First-principles data

We ran DFT (PBEsol) on the band of the bend of OH bonded to Si (mixed with the Si-O stretch of OH bonded to Si; motion of the slab's own bonds; the lower in wavenumber of 2 such; one mode per cell) at the reacting site before the step O-SiMe3* + Si2Cl6 → O-Si(SiCl3)Cl2* + SiMe3Cl (earlier: SiMe3(NMe2) binds at O-H and loses NMe2 as HNMe2; SiCl3 = trichlorosilyl) on hydroxylated α-cristobalite SiO2(101) (single silanols, 4.9 OH/nm²) (lateral cell size 1.6 nm²) (remark: not checked against measurements) and found that its per-cell infrared absorption intensity for light polarized normal to the surface is 4.7 km/mol.